| Crystal | Space group | System | Theory | Remark | Result |
|---|---|---|---|---|---|
| CdGePBi | R3m | - | DFT-PBEsol | - | density 7.139 g/cm³; mean distance to the nearest neighbour 2.558 Å; lattice constant a 3.488 Å; lattice constant c 28.14 Å; mean distance from the Bi site to its 4 nearest neighbours 3.238 Å |
| ordered InSe$_{0.5}$S$_{0.5}$ | - | 2D form, isotropic in-plane strain of -1% | DFT-PBEsol | doubtful | ionization potential 6.3 eV |